Simulation summary

Lu2IBr5 (C2) by r²SCAN → B$_{0}$ 7 GPa
MgBe$_{2}$O$_{3}$ (No. 44) by r²SCAN → B$_{0}$ 182 GPa
Cs$_{2}$Te$_{2}$S (No. 62) by r²SCAN+rVV10 → B$_{0}$ 15 GPa
BaCeAsP (No. 216) by r²SCAN+rVV10 → B$_{0}$ 61 GPa
Ru$_{3}$V$_{2}$O$_{10}$ (No. 136) by r²SCAN → B$_{0}$ 256 GPa
ordered Hf$_{0.5}$Ti$_{0.5}$N (No. 227) by r²SCAN → B$_{0}$ 275 GPa
white tin (tin) by r²SCAN → B$_{0}$ 54 GPa [experiment: bulk modulus = 58.2 GPa (cast)]
Ni$_{3}$GaO$_{7}$ (No. 2) by r²SCAN → B$_{0}$ 127 GPa
Cu$_{2}$AuVSe$_{4}$ (No. 144) by r²SCAN → B$_{0}$ 37 GPa
schafarzikite-type NiSb$_{2}$O$_{4}$ by r²SCAN+U → B$_{0}$ 65 GPa
Y4RuGe8 (P-1) by r²SCAN → B$_{0}$ 90 GPa
SrIn2AsP (P21/m) by r²SCAN+rVV10 → B$_{0}$ 46 GPa